DFT results

formula	symmetry	system	functional	result
ZrTiVN₃	#156	-	r²SCAN	length of lattice vector a 3.067 angstrom; length of lattice vector c 7.421 angstrom; density ρ 6.372 g/cm³; average nearest-neighbor distance 2.136 angstrom; shortest N–X distance (X in the first shell) 2.103 angstrom; distance from nitrogen to the furthest atom in its first coordination sphere 2.252 angstrom
TiCoCu₂	#47	uniaxially strained by -0.75% along [100]	GGA-PBE	length of lattice vector a 2.573 angstrom; length of lattice vector b 3.957 angstrom; length of lattice vector c 4.900 angstrom; density ρ 7.785 g/cm³; average nearest-neighbor distance 2.404 angstrom; shortest Co–X distance (X in the first shell) 2.450 angstrom